Cs3RhClF5 (Cm) / HSE06 (remark: doubtful) / electron effective mass: 3.16 m₀
Ca₆HfS₈ (#225), under uniaxial strain of +1.5% in the [111] direction / PBEsol / electron effective mass: 0.52 m₀
CaLu₂O₄ (#227) / LDA (VWN) / electron effective mass: 0.38 m₀
ordered Mg₀.₂₅Cd₀.₇₅S₀.₂₅Se₀.₇₅ (#156), (0001) in-plane biaxial strain of -4.5% / PBEsol / electron effective mass: 0.10 m₀
AgSeO3 (P21/m) / PBEsol (remark: doubtful) / electron effective mass: 2.67 m₀
Ba3As2S8 (P-3m1), +0.75% biaxial strain in the (0001) plane / PBEsol / electron effective mass: 0.36 m₀
hemusite (Cu₆SnMoS₈), 4 GPa / r2SCAN / electron effective mass: 2.30 m₀
SnGeSi6 (I-4), +2.4% biaxial strain in the (100) plane / TASK / electron effective mass: 0.27 m₀